DFT results

ordered Zn2S0.5Se0.5Po in I-42m was studied in LDA, where its volume equals 25 Å³/atom.
Within HSE06, NaGaSe2 in I-42d is found to have a formation energy of -1.0 eV/atom.
Within r2SCAN, V_Zr (q = 0) in ScAgZrS4 in Imma (calculated in a cell of 28 atoms) is found to have a mean outward shift of the defect site's first shell of neighbours of 0.061 Å and a largest shift of a host atom of 0.187 Å.
Sc2FeCo3 in P63/mmc was studied in PET-OMat-S (machine-learned potential), where its bulk modulus equals 106 GPa.
Within r2SCAN, a neutral Nb vacancy in NbW in P4/nmm (32-atom cell) is found to have a density of states within about 0.4 eV of the Fermi level of 0.706 states/eV per atom.
Within PBEsol+DMFT, Cs_Rb (12-fold site) in Rb3CrH6 in Fm-3m (1 out of 12) is found to have a largest lasting moment of a d shell in the paramagnet of 3.307 μB and a largest instantaneous moment of a d shell of 3.483 μB.
Within r2SCAN+SOC, the (110) surface of Y4PtIn3 in P4/mmm (12.5 Å film) is found to have a density of states within about 0.2 eV of the Fermi level of 0.640 states/eV per atom.
Within r2SCAN, a (10-11)-oriented surface of Mg2ScPd2 in P-3m1 (film 12.7 angstroms in thickness) is found to have a work function of 3.6 eV.